With RPBE, we obtain for bcc Ta Σ3 (112)[1-10] symmetric tilt grain boundary containing O solute (1 solute atom per 0.80 nm²) (remark: the same calculation in r2SCAN missed its lab check) a segregation energy from an interstitial site in bulk Ta (negative if bound) (most stable site) of -0.31 eV.